Simulation summary

At the r²SCAN ΔSCF on r²SCAN+rVV10 geometries level, an F atom (bonded to Hf of the surface; accepting an H bond from N; one of 2 alike) of reacted XeF2 (split into Xe (with no bond to the surface) and 2 × F (on Hf)) on aminated m-HfO2(001) (3.8 μ-NH2 nm⁻², 3.8 μ-OH nm⁻²) (coverage 0.95 per nm²) (remark: its lab check passed, but had no case like this; the surface is metastable, as it has a lower form; other products may be lower) shows a binding energy Eb of the fluorine 1s level with respect to the vacuum level of the surface without adsorbates (calibrated to one measured line) of 687.76 eV.